Simulation summary

Si<sub>3</sub>CGe<sub>2</sub> in P3m1 | DFT-LDA | heat of formation 0.32 eV atom⁻¹
Al<sub>2</sub>Ga<sub>2</sub>InYP<sub>6</sub> in Cm | DFT-LDA | heat of formation -0.49 eV atom⁻¹
L11 CuNi in R-3m | GGA-PBEsol | heat of formation 0.01 eV atom⁻¹
TiMg<sub>2</sub>GeO<sub>6</sub> in R3 | GGA-PBE | heat of formation -2.50 eV atom⁻¹